Compound; System; Theory; Remark; Si 2p binding energy shift relative to the average inside the Si layer [eV]
SiO₂ on (111) silicon; "Si atom (bonded to 4 Si at 2.36 Å; 8.0 Å into the Si from the interface) in a stack"; HSE06 ΔSCF; "atoms' shifts narrowly missed their lab check; one small model of the interface; the frozen core made Si's shifts 12% too large in test molecules"; 0.00